Calculated properties

Formula  Space group  Method  Result  observed
cubic ThO  Fm-3m  DFT (PBE)  calculated density 12.44 g/cm^3; cohesive energy per atom 7.31 eV/atom; electronic density of states at the Fermi level N(EF) 0.43 per eV per atom  -
hexagonal Na3WO4I  P63mc  DFT (r2SCAN)  calculated density 3.76 g/cm^3; decomposition energy (negative if stable) 31 meV per atom; cohesive energy per atom 4.76 eV/atom  -
monoclinic BPSe2S2  C2  r2SCAN+rVV10  calculated density 3.54 g/cm^3; cohesive energy per atom 3.81 eV/atom  -
rhombohedral SrHgO2  R-3m  DFT (r2SCAN)  calculated density 6.58 g/cm^3; decomposition energy (negative if stable) -161 meV per atom; cohesive energy per atom 3.84 eV/atom  -
Sr4PtAl6O12  I-43m  DFT (r2SCAN)  calculated density 3.72 g/cm^3; decomposition energy (negative if stable) 55 meV per atom; cohesive energy per atom 6.05 eV/atom  -
hexagonal Mo2TcC3  P-62m  DFT (r2SCAN)  calculated density 8.89 g/cm^3; decomposition energy (negative if stable) 22 meV per atom; cohesive energy per atom 6.83 eV/atom; electronic density of states at the Fermi level N(EF) 0.29 per eV per atom  -
cubic NbCd3  Pm-3m  DFT (r2SCAN)  calculated density 9.17 g/cm^3; decomposition energy (negative if stable) 98 meV per atom; cohesive energy per atom 2.30 eV/atom; electronic density of states at the Fermi level N(EF) 0.41 per eV per atom  -
tetragonal RhPb2  I4/mcm  r2SCAN+rVV10  calculated density 13.15 g/cm^3; decomposition energy (negative if stable) -3 meV per atom; cohesive energy per atom 4.13 eV/atom; electronic density of states at the Fermi level N(EF) 0.48 per eV per atom  -
wurtsalt ZnZrN2  P3m1  r2SCAN+D4  calculated density 6.29 g/cm^3; decomposition energy (negative if stable) -54 meV per atom  -
hexagonal EuF3  P63/mmc  DFT (r2SCAN)  calculated density 7.07 g/cm^3; decomposition energy (negative if stable) 27 meV per atom; cohesive energy per atom 5.17 eV/atom  EuF3 (orthorhombic YF3 type, Pnma): density 6.793 g/cm³ (X-ray density, X-ray diffraction)
triclinic NaMoO2  P-1  r2SCAN+U  calculated density 5.93 g/cm^3  -
ReAlSi  I41/amd  DFT (r2SCAN)  calculated density 9.93 g/cm^3; decomposition energy (negative if stable) 53 meV per atom; cohesive energy per atom 5.74 eV/atom  -
Ba2PbZrO6  Fm-3m  DFT (r2SCAN)  calculated density 7.27 g/cm^3; decomposition energy (negative if stable) -3 meV per atom; cohesive energy per atom 5.70 eV/atom  -
trigonal HgSb2O6  P-31m  r2SCAN+rVV10  calculated density 7.61 g/cm^3; decomposition energy (negative if stable) 2 meV per atom; cohesive energy per atom 3.95 eV/atom  -
hcp Os  -  DFT (PBE)  calculated density 22.13 g/cm^3; decomposition energy (negative if stable) 1 meV per atom; cohesive energy per atom 8.41 eV/atom; electronic density of states at the Fermi level N(EF) 0.62 per eV per atom  density 22.7 g/cm³ (given as specific gravity), cohesive energy 8.17 eV per atom (0 K)
tetragonal YTa6Ru3  P4/mmm  DFT (r2SCAN)  calculated density 14.15 g/cm^3; decomposition energy (negative if stable) 13 meV per atom; cohesive energy per atom 7.40 eV/atom; electronic density of states at the Fermi level N(EF) 0.42 per eV per atom  -